{"compound": "bare monoclinic ZrO2(-111) substrate", "system": "ordered monolayer of the alcohol C10H5F17O (R-OH → RO* + H*, R = 1H,1H,2H,2H-perfluorodecyl, H* on a surface anion)", "method": "BEEF-vdW on rev-vdW-DF2 geometries", "remark": "not checked against measurements; a small difference, which magnifies errors; at one density or more, protons moved, so the layer isn't quite the equation's product", "grafting energy per additional molecule between grafting densities of 2.25 and 3.38 nm⁻² (negative = favourable) [eV]": -1.4}
{"compound": "the gas-phase oxidative addition RhH(CO)3 + Si2H6 → RhH(SiH3)2(CO)3", "method": "PBE0-D3(BJ)//ωB97X-D3(BJ)", "remark": "the same calculation in ωB97M-V missed its lab check on transition metals' reaction enthalpies", "molar reaction enthalpy ΔrH at T = 298 K [kJ mol⁻¹]": -98.7}
{"compound": "vacancy-compensated La-doped HfO2 in the antipolar Pbca structure, 6.25% La on cation sites, 1.56% V_O on O sites", "system": "epitaxially strained to the (111) plane of the polar phase at 0% biaxial strain, in its own lowest-energy orientation, single Hf30La2O63 SQS", "method": "r2SCAN+rVV10", "effective CN of La": 6.5, "mean bond length around La [angstrom]": 2.385, "effective CN of Hf": 6.7, "mean bond length around Hf [angstrom]": 2.133, "effective CN of O": 3.4, "mean bond length around O [angstrom]": 2.137}
{"compound": "Ta_1 on W(100)", "method": "transition-state theory on RPBE with r2SCAN+rVV10's prefactor", "remark": "the same calculation in r2SCAN+rVV10 missed its lab check on barriers", "rate constant k_hop(25 °C) per path, easiest direction [s⁻¹]": 4.8e-18, "rate constant k_hop(100 °C) per path, easiest direction [s⁻¹]": 4.6e-12, "rate constant k_hop(250 °C) per path, easiest direction [s⁻¹]": 3.1e-05, "rate constant k_hop(400 °C) per path, easiest direction [s⁻¹]": 0.18}
{"compound": "a Si vacancy near the interface of SiO2 on relaxed Si0.75Ge0.25(001)", "system": "7.9 Å into the Si0.75Ge0.25 from interface 1, at a site bonded to 1 Ge + 3 Si", "method": "TASK", "remark": "one site in one model; the defect moves or rebonds away from this site; the same calculation in HSE06 missed its lab check", "Et − Ev (0/-1), Si0.75Ge0.25 [eV]": 0.26, "Et − Ev (-1/-2), Si0.75Ge0.25 [eV]": 0.60}
{"compound": "amorphous In-Zn oxide (In:Zn = 2:1)", "system": "In atom (bonded to 5 O; 2.64 Å from the defect) at interstitial H (charge -1; as a hydroxyl; nearest metals Zn at 2.2 Å, In at 2.3 Å, In at 2.4 Å, In at 2.6 Å and Zn at 2.7 Å)", "method": "DFT (r2SCAN)", "remark": "such values missed their lab check, which had only other elements; a learned potential made the glass; it may ionize in a larger cell; metals trap two of the electrons, and in HSE06 such forms are almost never as stable as charge +1; includes a lasting rearrangement of the glass", "C_Q (e²qQ/h) of ¹¹⁵In [MHz]": 154, "asymmetry parameter η of the electric field gradient tensor": 0.78}
{"compound": "slab model of the monoclinic ZrO2 (001) surface (P21/c, free-standing, 6 cation layers)", "system": "2×1 cell, bare, 2 Gd and 1 V_O per 54 Å² cell with Gd substituted for Zr, dopants in the middle layers", "method": "r2SCAN on r2SCAN+rVV10 geometries", "remark": "not checked against measurements; includes the doped film's leaving its phase", "E_sol (from bixbyite Gd2O3, releasing m-ZrO2) [eV per Gd]": 0.169, "magnitude of the change in the vacuum-level step ΔE_vac due to doping [eV]": 0.02}
{"compound": "beta-gallium oxide", "space_group": "C2/m, no. 12", "system": "S–vacancy defect pair (S_O–V_Ga), charge 0, spin 1/2, on the Ga site with 4 O at a mean 1.84 Å and the O site with 3 Ga at a mean 1.87 Å, about C1 symmetry, nucleus: S with 1 O at 1.60 Å and 1 Ga at 2.30 Å, part of the defect and with the most spin", "method": "DD-PBE0 on HSE06 geometries", "remark": "a lower, rearranged state exists", "∫(ρ↑ − ρ↓) dV over the atom's Voronoi cell [electrons]": 0.562}
{"compound": "wurtzite BeO", "space_group": "P63mc", "system": "interstitial Pd, in the growth that favours it most, with chemical potentials relative to the elements of 0 eV for Pd", "method": "r2SCAN with HSE06 band edges", "remark": "a lower state may be missing; an unsure finite-size correction; not checked against measurements", "energy of formation for net charge +4 with the electron chemical potential at the VBM [eV]": 1.12, "energy of formation for net charge +3 with the electron chemical potential at the VBM [eV]": 2.28, "energy of formation for net charge +2 with the electron chemical potential at the VBM [eV]": 3.93, "energy of formation for net charge -3 with the electron chemical potential at the VBM [eV]": 35.31, "energy of formation for net charge -4 with the electron chemical potential at the VBM [eV]": 44.28}
{"compound": "Co diffusion along the coincidence interface of Cu(111) with Ta-terminated trigonal Ta2N(0001)", "system": "coincidence-site match of 13:9 surface cells, θ = 13.9°, Ta2N strain -1.2%, -1.2%", "method": "DFT (r2SCAN)", "remark": "this method missed its lab check; an idealized interface", "activation energy Q for diffusion parallel to [-101], incl. any defect formation [eV]": 1.61, "activation energy Q for diffusion parallel to [1-21], incl. any defect formation [eV]": 1.61, "activation energy in the easiest direction minus the bulk value [eV]": -0.38, "ΔQ + E_seg for the direction of lowest activation energy, with ΔQ = Qgb − Q_bulk [eV]": -0.66}
{"compound": "solid Co(C19H29Si) (C19H29Si has SMILES CC1=C(C)C(C[Si]([c-]2cccc2)(C(C)C)C(C)C)=C1C)", "system": "molecular crystal, space group P21/c, 4 formula units per primitive cell", "method": "r2SCAN+rVV10//rev-vdW-DF2", "remark": "the same calculation in rev-vdW-DF2 missed its lab check on differences between like compounds", "static energy of sublimation ΔE_sub, phonons and molecular vibrations excluded [kJ mol⁻¹]": 122.0, "latent heat of sublimation at 298 K, estimated by subtracting 2RT from the static energy [kJ mol⁻¹]": 117.1}
{"compound": "H-terminated InN(0001)", "system": "reaction Mg(C5H5)2(g) + H* → MgC5H5* + C5H6(g) (exchange with a surface group; the molecule's C atom bonds to the surface group's H atom, and the rest of the molecule stays on the surface) at a surface In atom, θ(H) = 3/4, in-plane cell area 1.30 nm²", "method": "RPBE//r2SCAN+rVV10", "remark": "not checked against measurements", "activation energy (largest minimum-to-saddle rise) [eV]": 1.52, "reverse activation energy, taken as the largest rise from a minimum to a saddle point [eV]": 0.99}
{"compound": "dimerized Si0.5Ge0.5(100)-(2×1) with all dimer atoms singly capped by fluorine", "system": "etch step (*Ge)(*Si)GeF2 + F2(g) → (*Si)GeF3 + *GeF (F2 breaking the Ge-Ge back bond; once the site has reacted with 1 F2), Ge site (starting bonds F 1.72, F 1.78, Si 2.40, Ge 2.43 Å) whose 2.43 Å bond is broken, cell area 1.22 nm²", "method": "r2SCAN+rVV10", "remark": "not checked against measurements; one random arrangement of the alloy", "E_rxn (product minus isolated reactants) [eV]": -6.02, "reaction energy ΔE at the best site identified (product minus isolated reactants) [eV]": -6.18}
{"compound": "theta-alumina", "system": "Ga–H defect pair (Ga_Al–H_i), charge 0, spin 1/2, on the Al site with 4 O at a mean 1.77 Å, about C1 symmetry, nucleus: O with 1 Ga at 1.83 Å and 2 Al at 1.83 to 1.86 Å, 2.24 Å from the atom with the most spin", "method": "hybrid DFT (HSE06)", "remark": "this charge is never the stable one", "a_iso(¹⁷O) [MHz]": -50.2, "anisotropic ¹⁷O hyperfine coupling constant b (A∥ = a + 2b) [MHz]": -8.83, "¹⁷O quadrupole coupling constant [MHz]": 3.81, "ηQ": 0.77, "∫(ρ↑ − ρ↓) dV over the atom's Voronoi cell [electrons]": 0.050, "integrated s spin density inside the atomic PAW sphere [electrons]": 0.006}
{"compound": "hydroxylated anatase TiO2(001), OH_t density = 4.7 nm⁻² (t = terminal)", "system": "reaction OH* + tBuOH → OtBu* + H2O (surface group's replacement), 1.28 nm² slab cell", "method": "transition-state theory on rev-vdW-DF2//r2SCAN+rVV10", "remark": "not checked against measurements; the products lie above the transition state", "log10 of the rate constant in s⁻¹ from the adsorbed state at 100 °C": 8.0, "log10 of the rate constant in s⁻¹ from the adsorbed state at 200 °C": 9.1, "log10 of the rate constant in s⁻¹ from the adsorbed state at 300 °C": 9.8, "log10 of the rate constant in s⁻¹ from the adsorbed state at 400 °C": 10.3}
{"compound": "am-InGaZnO4", "system": "Ga atom (bonded to 4 O; 3.53 Å from the defect) at an O vacancy with one H 2.4 Å away (charge -1; as H on metal; the missing O was bonded to 3 In and 1 Ga; the metals nearest to the vacant site are Ga at 1.4 Å, In at 1.9 Å, In at 2.1 Å, In at 2.5 Å and Ga at 3.4 Å)", "method": "HSE06 on r2SCAN geometries", "remark": "such values missed their lab check; a learned potential made the glass; it may ionize in a larger cell; metals trap two of the electrons, and in HSE06 such forms are almost never as stable as charge +1", "⁷¹Ga quadrupole coupling constant (C_Q) [MHz]": 25.2}
{"compound": "α-cristobalite SiO2(101) with 4.9 single silanols per nm²", "system": "etch step (*NH)SiF2(CH3) + HF(g) + H2O(g) → *NH2 + H2O(g) + SiF3(CH3)(g) (HF breaking the last Si-N back bond, with H2O as the proton's relay), 1.63 nm² cell", "method": "HSE06-D3(BJ)//r2SCAN+rVV10", "remark": "r2SCAN+rVV10 missed its lab check on barriers", "Ea (from the adsorbed state) [eV]": 0.72, "saddle-point energy relative to the separated-reactant asymptote [eV]": -0.61, "E(TS) − E(adsorbed products) [eV]": 0.64, "overall reaction barrier, taken as the greatest climb from any state to a later one on the energy profile including desorption [eV]": 0.90}
{"compound": "the aqueous conversion of [Sr(NO3)(OH)(H2O)6] (distorted dodecahedral, singlet, ligand bound by 1 O) to [Sr(NO3)(OH)(H2O)5] (capped trigonal prismatic, singlet, ligand bound by 1 O)", "system": "balanced by liquid water; ligand, in any protonation state: nitrate", "method": "r2SCAN-D4/SMD//B3LYP-D4 with no outer waters", "remark": "not checked against measurements", "standard Gibbs free energy change at 25 °C [kJ mol⁻¹]": -6.8}
{"compound": "amorphous HfO2 with 6.7 F per nm²", "system": "surface Hf atom (bonded to 5 O and F, and to O of the adsorbate; 3.4 Å below the adsorbate-free surface's top heavy atom) beside intact adsorbed MoO2Cl2, coverage 0.84 per nm²", "method": "PBEsol ΔSCF on r2SCAN+rVV10 geometries", "remark": "its lab check passed, but had no case like this; one small patch, and a learned potential made the glass; the surface is metastable, as it has a lower form; at best metastable, as a reacted form is lower; less sure for a transition metal in a compound", "XPS chemical shift of Hf 4f7/2 from the substrate component [eV]": 0.45}
{"compound": "H/Si(100)-(2×1) at 1 ML coverage (one H on each dimerized Si)", "system": "band of the bend of CH bonded to two C (the 5th highest in wavenumber of 7 such; 2 modes per cell) at the reacting site after the step Si-H* + CoCp2 → Si-C5H5* + CoH(C5H5), lateral cell size 1.2 nm²", "method": "DFT (PBEsol)", "remark": "not checked against measurements; the product may have lower forms", "per-cell infrared absorption intensity for light polarized normal to the surface [km/mol]": 7.0}
{"compound": "w-Al0.75Sc0.25N with 6.25% Zr and 2.08% compensating vacancies on the cation sublattice", "system": "(0001) film, biaxial strain ε = +1%, one Al32Sc12Zr3N48 quasirandom cell, lowest-lying unconstrained +P to −P path found, 48 f.u.", "method": "r2SCAN+rVV10", "remark": "not checked against measurements", "ferroelectric switching energy barrier [meV per formula unit]": 46.5}
{"compound": "gas-phase reaction of Ru(CH2CHCHCH2)(CO)2 with GeH4 giving the oxidative-addition product RuH(CH2CHCHCH2)(GeH3)(CO)2", "method": "r2SCAN-D4 on a saddle from the learned potential OrbMol-v2", "remark": "not checked against measurements; DFT didn't confirm this saddle", "relative electronic energy ΔE of the singlet TS (separated reactants as zero) [kJ mol⁻¹]": 40.5}
{"compound": "amorphous In-Ga-Zn oxide (In:Ga:Zn = 1:4:1)", "system": "O atom (bonded to 1 In, 1 Ga and 1 Zn at 1.85 to 2.04 Å), defect-free, quenched sample 6", "method": "r2SCAN with semicore states", "remark": "such values missed their lab check; a learned potential made the glass", "nuclear quadrupole coupling constant C_Q of ¹⁷O [MHz]": 4.62}
{"compound": "gas-phase activation of CH3OH by Ir(Me-amd)(CO)2 to give the oxidative addition product IrH(Me-amd)(CH3O)(CO)2", "system": "Me-amd: N,N'-dimethylacetamidinate", "method": "transition-state theory with Eckart tunneling on PW6B95-D3(BJ)//ωB97X-D3(BJ)", "remark": "the same calculation in ωB97M-V missed its lab check on rates; may be far slower at low pressure", "decadic logarithm of the reaction rate constant in cm³ per molecule per second at 100 °C in the high-pressure limit": -37.0, "decadic logarithm of the reaction rate constant in cm³ per molecule per second at 200 °C in the high-pressure limit": -32.4, "decadic logarithm of the reaction rate constant in cm³ per molecule per second at 300 °C in the high-pressure limit": -29.3, "decadic logarithm of the reaction rate constant in cm³ per molecule per second at 400 °C in the high-pressure limit": -27.1}
{"compound": "Mg replacing Al near the interface of an amorphous Al2O3 layer on amorphous InGaZnO4", "system": "d = 0.5 Å from interface 2 into a-Al2O3, local coordination 4 × O", "method": "TASK", "remark": "one site in one model; involves a charge at which the stack's own anions bond to each other; not converged with the cell's size; the same calculation in HSE06 missed its lab check", "disproportionation energy U_eff for 2 D^q → D^(q+1) + D^(q−1), q = 0 [eV]": 0.53}
{"compound": "O vacancy near the interface of an amorphous SiO2 layer on a MoS2 monolayer", "system": "8.0 Å into the amorphous SiO2 from interface 1, total charge +1, reaction: Si-H-Si → Si-Si + H on a nearby anion", "method": "r2SCAN+rVV10 + transition-state theory with a kT/h prefactor", "remark": "one path at one site in one model; may include a change elsewhere in the stack; the products have a lower arrangement; not checked against measurements", "log10 of the backward rate constant in s⁻¹, including ZPE correction, at 125 °C": -4.8, "log10 of the backward rate constant in s⁻¹, including ZPE correction, at 400 °C": 2.7}
{"compound": "zinc blende AlN with As on 2.08% of the anion sites", "system": "stress-free, Al48N47As cell", "method": "DFT (PBEsol)", "remark": "the same calculation in HSE06 missed its lab check", "theoretical VBM–CBM gap (counting any defect levels) [eV]": 2.02}
{"compound": "4H-silicon carbide", "system": "interstitial H (H_i), 4H phase, in the +1 charge state", "method": "HSE06 (partly with r2SCAN force constants) + T-matrix", "remark": "not checked against measurements; the defect's scattering is probably a little low; a charged defect's resonance can depend on the cell's size; rough, as an atom is too loosely held to be harmonic", "lowest resonant phonon-scattering frequency, sharp or broad, from the scattering phase shifts [THz]": 4.1}
{"compound": "initially bare Ru(0001), after adsorbing 11.9 I per nm²", "system": "removal of one surface atom as RuI3(g), 0.76 nm² cell", "method": "r2SCAN+rVV10", "remark": "not checked against measurements; a rebuilt layer, which a real surface needn't reach; an upper bound", "ΔE_rem (minimum over sites found, any ligands supplied by the surface) [eV]": 2.02}
{"compound": "gaseous Ir(MeCp)(cod)", "system": "name: (1,5-cyclooctadiene)(methylcyclopentadienyl)iridium", "method": "binary-encounter-Bethe (BEB) theory on G0W0 levels//ωB97X-D3(BJ)", "remark": "not checked against measurements", "maximum of the total ionization cross section σ_ion(E) for electron collisions [Å²]": 46.3, "electron energy E_max at peak ionization cross section [eV]": 69}
{"compound": "EtCpH on Rh(100)", "system": "EtCpH: 1-ethylcyclopentadiene", "method": "rev-vdW-DF2", "d_min(C–Rh), adsorbate C to surface Rh [angstrom]": 2.12, "longest C-C bond length in the adsorbate [angstrom]": 1.53}
{"compound": "a bilayer of PtSSe (S-Pt-Se from the bottom) on PtSe2 in AbC BcA stacking", "system": "sites lettered from the bottom, anions in capitals, strained to a common lattice", "method": "rev-vdW-DF2", "remark": "not checked against measurements; sensitive to the choice of valence shells", "stacking energy relative to AbC AbC [meV per unit cell]": 71.63, "vertical separation between the closest atomic planes of neighboring layers [angstrom]": 2.985}